Calculated properties

4H-silicon carbide, P_{C} center, on the 2a site with 4 Si neighbours at a mean 1.89 Å, in the growth that favours it most, with chemical potentials relative to the elements of -0.11 eV for P and -0.34 eV for C by r2SCAN with HSE06 band edges + a hydrogenic model with r2SCAN's band mass (remark: not converged with the cell's size; not checked against measurements) -> charge-state 0 formation energy (EF at the VB maximum) 3.06 eV
B1 magnesium oxide, Pt_{i} center, in the growth that favours it most, with chemical potentials relative to the elements of 0 eV for Pt by r2SCAN with HSE06 band edges (remark: a lower state may be missing; the guest may have taken a host atom's site; an unsure finite-size correction; not checked against measurements) -> charge-state +4 formation energy (EF at the VB maximum) 3.68 eV
ScAl7N8 in Cm, Ge on Al's site, an ordered alloy, on the 2a site with 4 N neighbours at a mean 1.91 Å, in the growth that favours it most, with chemical potentials relative to the elements of 0 eV for Ge and -2.23 eV for Al by r2SCAN with HSE06 band edges (remark: the host itself is unstable; the chemical potentials are unsure; the defect may not keep this charge in a larger cell; an unsure finite-size correction; not checked against measurements) -> charge-state -3 formation energy (EF at the VB maximum) 17.47 eV, charge-state -4 formation energy (EF at the VB maximum) 23.45 eV
alpha-silicon nitride, Pt_{Si} center, on the 6c site with 4 N neighbours at a mean 1.74 Å, in the growth that favours it most, with chemical potentials relative to the elements of -0.36 eV for Pt and -1.6 eV for Si by r2SCAN with HSE06 band edges (remark: an unsure finite-size correction; not checked against measurements) -> charge-state -3 formation energy (EF at the VB maximum) 17.90 eV, charge-state -4 formation energy (EF at the VB maximum) 22.52 eV
zinc-blende GaAs in F-43m, interstitial Zn, in the growth that favours it most, with chemical potentials relative to the elements of 0 eV for Zn by r2SCAN with HSE06 band edges (remark: a lower state may be missing; the defect may not keep this charge in a larger cell; not checked against measurements) -> charge-state -1 formation energy (EF at the VB maximum) 5.19 eV
monoclinic zirconia in P2_1/c, #14, Ru_{Zr} center, in the growth that favours it most, with chemical potentials relative to the elements of 0 eV for Ru and -7.65 eV for Zr by r2SCAN with HSE06 band edges (remark: not converged with the cell's size; not checked against measurements) -> charge-state +3 formation energy (EF at the VB maximum) -1.91 eV
rutile titanium dioxide in P4_2/mnm, #136, Ru_{Ti} center, in the growth that favours it most, with chemical potentials relative to the elements of 0 eV for Ru and -6.37 eV for Ti by r2SCAN with HSE06 band edges (remark: not checked against measurements) -> charge-state +4 formation energy (EF at the VB maximum) -3.33 eV, charge-state +3 formation energy (EF at the VB maximum) -2.90 eV, charge-state +2 formation energy (EF at the VB maximum) -2.17 eV, charge-state +1 formation energy (EF at the VB maximum) -1.40 eV, charge-state 0 formation energy (EF at the VB maximum) 0.34 eV, charge-state -1 formation energy (EF at the VB maximum) 2.49 eV
Si2ON2 in Cmc21, Ir on Si's site, in the growth that favours it most, with chemical potentials relative to the elements of -0.01 eV for Ir and -1.69 eV for Si by r2SCAN with HSE06 band edges (remark: not converged with the cell's size; an unsure finite-size correction; not checked against measurements) -> charge-state -3 formation energy (EF at the VB maximum) 19.65 eV, charge-state -4 formation energy (EF at the VB maximum) 25.70 eV
Al7 In1 N8 in Cm, #8, Co_{Al} center, an ordered alloy, on the 4b site with 4 N neighbours at a mean 1.89 Å, with chemical potentials relative to the elements of -0.07 eV for Co and -3.06 eV for Al by r2SCAN with HSE06 band edges (remark: the defect may not keep this charge in a larger cell; an unsure finite-size correction; not checked against measurements) -> charge-state +3 formation energy (EF at the VB maximum) 0.38 eV
hexagonal La2O3 in P-3m1, Rh on La's site, with the pure elements as reservoirs by HSE06 (remark: a hybrid suits this metal reservoir poorly; not checked against measurements) -> charge-state -2 formation energy (EF at the VB maximum) 13.23 eV, charge-state -4 formation energy (EF at the VB maximum) 21.54 eV
alpha-germanium, Ru_{i} center, in the growth that favours it most, with chemical potentials relative to the elements of -0.82 eV for Ru by r2SCAN with HSE06 band edges (remark: an unsure finite-size correction; a lower state may be missing; the defect may not keep this charge in a larger cell; not checked against measurements) -> charge-state +3 formation energy (EF at the VB maximum) 4.75 eV
corundum-type gallium oxide, Br_{O} center, in the growth that favours it most, with chemical potentials relative to the elements of -1.25 eV for Br and -3.34 eV for O by r2SCAN with HSE06 band edges (remark: not converged with the cell's size; not checked against measurements) -> charge-state +1 formation energy (EF at the VB maximum) 0.86 eV, energy of defect formation with the Fermi level at the gap centre 3.18 eV
rutile SnO2 in P42/mnm, interstitial Si, in the growth that favours it most, with chemical potentials relative to the elements of -3.45 eV for Si by r2SCAN with HSE06 band edges + a hydrogenic model with r2SCAN's band mass (remark: a lower state may be missing; not checked against measurements) -> charge-state 0 formation energy (EF at the VB maximum) 4.75 eV
α-quartz germanium dioxide, F_{i} center, in the growth that favours it most, with chemical potentials relative to the elements of -2.43 eV for F by r2SCAN with HSE06 band edges (remark: a lower state may be missing; not checked against measurements) -> charge-state +1 formation energy (EF at the VB maximum) 1.14 eV, charge-state 0 formation energy (EF at the VB maximum) 2.79 eV, charge-state -1 formation energy (EF at the VB maximum) 5.04 eV, energy of defect formation with the Fermi level at the gap centre 2.30 eV
HZO in Cmmm, #65, Ta_{Hf} center, in the growth that favours it most, with chemical potentials relative to the elements of -0.09 eV for Ta and -2.83 eV for Hf by r2SCAN with HSE06 band edges (remark: the host itself is unstable; the chemical potentials are unsure; not checked against measurements) -> charge-state +1 formation energy (EF at the VB maximum) -3.99 eV, charge-state 0 formation energy (EF at the VB maximum) 0.45 eV, charge-state -1 formation energy (EF at the VB maximum) 5.37 eV, charge-state -2 formation energy (EF at the VB maximum) 10.27 eV, charge-state -3 formation energy (EF at the VB maximum) 15.26 eV, energy of defect formation with the Fermi level at the gap centre -1.35 eV
tetragonal hafnium oxide, Li_{i} center, in the growth that favours it most, with chemical potentials relative to the elements of -0.6 eV for Li by r2SCAN with HSE06 band edges (remark: a lower state may be missing; not checked against measurements) -> charge-state +1 formation energy (EF at the VB maximum) -3.10 eV, energy of defect formation with the Fermi level at the gap centre 0.09 eV